Crystal  System  Theory  Remark  Electron affinity χ [eV]
Ge2Bi2S5  free-standing 2D crystal, same cell size and shape as Ge2Bi2Se5  DFT-PBEsol  -  5.61
GeSb2Te4  free-standing 2D crystal, uniaxial Δa/a0 = -2%, with a the shortest lattice vector  DFT-PBEsol  doubtful  4.63
NbSe2Cl2  free-standing 2D crystal  HSE12  -  3.65
MoWS3Se  free-standing 2D crystal, uniaxially strained in-plane by -1%, normal to a shortest lattice vector  HISS  doubtful  4.18